DFT results

Crystal, Space group, System, Theory, Density of states within about 0.4 eV of the Fermi level [states/eV per atom]
intermetallic TiNb2Al2, "P4/mbm, No. 127", "Mo dopant on a Ti site, 1 of 6 replaced", HISS, 0.446